DFT results

formula & symmetry & system & functional & remark & result \\
\hline
Ta₂Ru₅As & Pbam, orthorhombic & (100)-oriented surface, 5.4 Å film & DFT-PBEsol & - & average DOS within approximately ±0.2 eV of the Fermi level 0.984 states/eV per atom \\
TiNb₂Mo₃ & P4/mmm, tetragonal & tantalum-for-niobium substitution, 1 in 8 & optB88-vdW & - & average DOS within approximately ±0.4 eV of the Fermi level 1.049 states/eV per atom \\
NdN & Fm3̄m, cubic & (110)-oriented surface, 8.8 Å film & DFT-PBEsol & - & average DOS within approximately ±0.2 eV of the Fermi level 2.571 states/eV per atom; spin polarisation of the electronic states near the Fermi level 99.19 %; largest local magnetic moment (spin contribution) 3.052 μ_B \\
Cu2ZnGeTe4 & I-4 & Re substituting for Cu (site 2 of 2), 1 in 8 & DFT (LDA) & doubtful: it includes the strain energy of another functional's geometry & substitutional energy 3.11 eV \\